First-principles data

At the r2SCAN meta-GGA level, a neutral vacant N site (site 2 of 8) in InGa4Al3N8 [Cm] (32-atom cell, from the pure elements) shows a formation energy of 5.60 eV.
At the HSE06 hybrid DFT level, the (10-10) face of Ca2Pd6As3 [P-62m] (12.6 Å film) shows a work function of 3.96 eV.
At the r2SCAN meta-GGA level, Ba3Hf2MoO9 [P-3m1] shows a lattice constant a of 5.855 Å and a lattice constant c of 7.170 Å.
At the LAK level, LaTa2Si2C [P4/mmm] shows a density of states within about 0.4 eV of the Fermi level of 0.492 states/eV per atom.